First-principles data

zinc-blende aluminium arsenide, -3% (001) biaxial strain; LAK; lowest ω_opt(Γ) (< 0 if imaginary) 374.4 cm⁻¹